DFT results

Crystal & Space group & System & Theory & Average nearest-neighbor distance [Å] & Thickness excluding van der Waals radii [Å] & Average spacing between neighboring layers [Å] \\
\hline
ordered ReS0.5Te1.5 & P-1 & 2D sheet, 2 layers & HSE06+D3 & 2.492 & 10.38 & 6.729 \\